DFT results

crystal & symmetry & case & lab value & method & remark & result \\
\hline
TiNbRu2 & Fm-3m & neutral Ti vacancy, 32-atom cell & - & PW91 & - & density of states within about 0.4 eV of the Fermi energy 0.623 states/eV per atom \\
rhombohedral C$_2$NbTi & No. 166 & (11-20) face, 4.6 Å film & - & rSCAN & - & density of states within about 0.2 eV of the Fermi energy 0.471 states/eV per atom \\
monoclinic Al$_4$Ga$_2$InO$_{12}$Sc & No. 6 & - & - & revPBE & doubtful: it includes the strain energy of another functional's geometry & formation enthalpy -2.28 eV atom⁻¹ \\
monoclinic yttrium orthotantalate (YTaO$_4$) & No. 4 & - & YTaO4 (phase not stated): density = 7.5 g/cm³ (Nb-activated phosphor) & PBEsol & - & D$_{calc}$ 7.880 g/cm^3; mean nearest-neighbour distance 2.036 Å; cell length a 5.134 Å; b 5.180 Å; unit-cell edge length c 5.338 Å; β angle of the conventional unit cell 97.61 degrees \\
B1 sodium hydride & - & (110) face, 6.8 Å film & - & LDA & - & E$_{vac}$ − E$_{CBM}$ 1.35 eV \\
MnP-type CrP & Pnma & (010) surface, 6.0 Å film & - & PBEsol & doubtful & surface energy σ 2.45 J/m2 \\
diamond cubic elemental silicon & No. 227 & (111) face, 9.4 Å film, hydrogen-capped & - & PBEsol & - & surface energy referenced to the bulk and molecular H$_2$ 0.151 J/m2 \\
rock salt potassium fluoride & - & (001) face, 10.6 Å film & - & r2SCAN & - & E$_{vac}$ − E$_{CBM}$ 0.31 eV \\
HfTaNbC3 & Imm2 & (010) surface, 6.7 Å film & - & PBEsol & - & work function φ 3.40 eV \\
orthorhombic AsMg$_3$P & No. 67 & - & - & PBEsol & - & harmonic average of the effective mass of holes over crystal directions 0.468 m_0; polycrystalline shear modulus in the Voigt-Reuss-Hill approximation 36.09 GPa; polycrystalline Young's modulus (Hill) 89.12 GPa; highest Γ-point phonon frequency of the simulation cell 371.6 cm^-1; Hill-averaged Poisson ratio 0.235; longitudinal acoustic velocity (polycrystalline average) 6.262 km s⁻¹ \\
tetragonal NbO$_6$Sr$_2$Ti & No. 87 & - & - & PBEsol & - & density of states within about 0.4 eV of the Fermi energy 0.213 states/eV per atom \\
tetragonal C$_4$HfMgOs$_2$ & No. 99 & - & - & PBE & - & cell length a 3.649 Å; unit-cell edge length c 7.326 Å \\
In2SeS & R3m & - & - & SevenNet-0+D3(BJ) (machine-learned potential) & - & average volume per atom 28.2 Å³ per atom \\
ordered Hf$_{0.5}$Zr$_{0.5}$Se$_{0.5}$S$_{2.5}$ & - & 2D slab & - & HSEsol & - & E$_{vac}$ − E$_{VBM}$ 6.36 eV \\
monoclinic Ta$_2$TiW$_3$ & No. 10 & - & - & PET-OMAD-S (machine-learned potential) & - & average volume per atom 16.2 Å³ per atom \\
monoclinic GaS$_2$SeTi$_2$ & No. 5 & (100) face, 14.1 Å film & - & PBEsol & - & surface energy σ 0.23 J/m2 \\
CsGaS$_2$-mC16 & - & (001) face, 11.0 Å film & - & PBEsol+D3 & - & E$_{vac}$ − E$_{CBM}$ 2.21 eV \\
CaPd2Si2 & Fmmm & - & - & PET-MAD-S 1.6 (machine-learned potential) & - & average volume per atom 17.4 Å³ per atom \\
monoclinic CaI$_6$Mg$_2$ & No. 12 & - & - & MACE-MPA-0+D3(BJ) (machine-learned potential) & without LO-TO splitting & maximum zone-center phonon frequency (no LO-TO splitting) 254 cm^-1 \\
cubic BeCo & No. 221 & (110) face, 10.9 Å film & - & rSCAN & doubtful: it includes the strain energy of another functional's geometry & surface energy σ 2.72 J/m2 \\
monoclinic LaO$_8$Ta$_2$Y & No. 5 & - & - & PBEsol & - & formation enthalpy -3.29 eV atom⁻¹ \\
Na4SnO3 & P1 & neutral Na vacancy (site 4 of 4), 32-atom cell, from the pure elements & - & LDA & - & defect formation enthalpy ΔH$_f$ 2.42 eV \\
Pt3TeSe5 & P3m1 & Sb substituting for Se (site 2 of 5), 1 in 20 & - & PBE+D3(BJ) & - & density of states within about 0.4 eV of the Fermi energy 0.306 states/eV per atom \\
LaGe2TaO8 & I-4m2 & - & - & r2SCAN+D3(BJ)-ATM & - & formation enthalpy -2.51 eV atom⁻¹ \\